DFT results

ordered Si0.5Ge0.5 in No. 115, (100) plane strained biaxially by +1.5% by B3LYP -> calculated lowest direct bandgap 1.680 eV, median optical transition energy 5.028 eV
ordered Ta1.5Nb0.5O5 in No. 1, +3% axial strain along [100] at fixed cross-section by DD-RSH-CAM -> calculated lowest direct bandgap 5.257 eV
FeAsP in No. 10, fixed RuAsP cell by HSE06 -> calculated lowest direct bandgap 1.637 eV
YIn3AlN5 in Imm2, on the lattice of ScIn3AlN5 by LDA -> calculated lowest direct bandgap 0.617 eV
AgC2N3 in Pnma, at 2 GPa by M06-HF -> calculated lowest direct bandgap 10.84 eV
BiOF in R-3m by HSE06+D3(BJ) -> calculated lowest direct bandgap 4.218 eV [observed: BiOF (P4/nmm): band gap = 3.6 eV (direct)]
BaGe3O4 in No. 190, (10-10) plane strained biaxially by +2.4% by HSE06 -> calculated lowest direct bandgap 3.211 eV
Cs2Pb2AsP in No. 160 by rMGGAC -> calculated lowest direct bandgap 0.976 eV